Calculated properties

According to r²SCAN, an O atom (bonded to 1 In, 1 Ga and 1 Zn at 1.83 to 2.17 Å) in amorphous InGaZnO$_{4}$ quenched at 270 K/ps (undefected host, quenched structure no. 1) (remark: such values missed their lab check; a learned potential made the glass) has a ¹⁷O quadrupole coupling constant (C_Q) of 3.74 MHz and an asymmetry parameter of the nuclear quadrupole interaction of 0.43.